CePt2B [No. 180] was studied in DFT (PBE), where its modulus of rigidity equals 29 GPa and its modulus of elasticity equals 81 GPa.
Na5TbW4O16 [I41/a] was studied in r2SCAN+rVV10, where its modulus of rigidity equals 23 GPa and its modulus of elasticity equals 62 GPa.